Computed values

LiYCl₄ (C2/m, monoclinic), +2% uniaxial strain along [010] | HSE06+BSE | E_B of the lowest-lying direct exciton 1.241 eV | refractive index at 589 nm including excitonic effects 1.879
Br₃F (Cmc2₁, orthorhombic) | HSE06+BSE | E_B of the lowest-lying direct exciton 1.755 eV | energy of the lowest optically active exciton 1.873 eV
cubic thorium(IV) oxide, at 12 GPa | HSE06+BSE (remark: doubtful) | E_B of the lowest-lying direct exciton 0.491 eV | refractive index at 589 nm including excitonic effects 2.197 [expt.: ThO2 (Fm-3m) at ambient pressure: refractive index = 2.1113 (at 589 nm)]
Ba₂ZrSnO₆ (I4/m, tetragonal) | HSE06+BSE | E_B of the lowest-lying direct exciton 0.594 eV | refractive index at 589 nm including excitonic effects 2.100
Li2O (P42/mnm) | HSE06+BSE | E_B of the lowest-lying direct exciton 0.712 eV | energy of the lowest optically active exciton 4.498 eV | refractive index at 589 nm including excitonic effects 1.887 [expt.: Li2O (antifluorite (C1), Fm-3m): refractive index = 1.644 (at 589 nm)]
polar orthorhombic zirconium(IV) oxide | HSE06+BSE | E_B of the lowest-lying direct exciton 0.572 eV | energy of the lowest optically active exciton 5.119 eV | refractive index at 589 nm including excitonic effects 2.240 [expt.: ZrO2 (phase not stated): refractive index = 2.15 (visible)]
BeSe (beryllium selenide) (P3̄m1, trigonal) | HSE06+BSE | E_B of the lowest-lying direct exciton 0.550 eV | refractive index at 589 nm including excitonic effects 2.491
CsKPbF₆ (P312, trigonal) | HSE06+BSE | E_B of the lowest-lying direct exciton 3.682 eV | energy of the lowest optically active exciton 2.770 eV
ZrGeO₄ (zirconium orthogermanate) (C2/m, monoclinic), on the lattice of TiGeO4 | HSE06+BSE | E_B of the lowest-lying direct exciton 0.806 eV | refractive index at 589 nm including excitonic effects 2.082
LuY2N3 (Imm2) | HSE06+BSE (remark: doubtful) | E_B of the lowest-lying direct exciton 0.344 eV | refractive index at 589 nm including excitonic effects 2.675
BaPbF₄ (P4/mmm, tetragonal) | HSE06+BSE | E_B of the lowest-lying direct exciton 0.903 eV | energy of the lowest optically active exciton 5.275 eV | refractive index at 589 nm including excitonic effects 1.836
delafossite AgAlO2 (R-3m), at 3 GPa | HSE06+BSE | E_B of the lowest-lying direct exciton 0.428 eV | energy of the lowest optically active exciton 3.875 eV | refractive index at 589 nm including excitonic effects 2.470